{"compound": "Bi3OTe3", "space_group": "P6_3/m, No. 176", "method": "r2SCAN+rVV10", "volume-normalised absorption cross-section of a small spherical particle in water over 400–700 nm [μm²/μm³]": 9.5, "volume-normalised absorption cross-section of a small spherical particle in water over 700–1350 nm [μm²/μm³]": 0.67}
{"compound": "YSc2MgIn4", "space_group": "R-3m", "method": "r2SCAN", "volume-normalised absorption cross-section of a small spherical particle in water over 400–700 nm [μm²/μm³]": 15, "volume-normalised absorption cross-section of a small spherical particle in water over 700–1350 nm [μm²/μm³]": 4.7}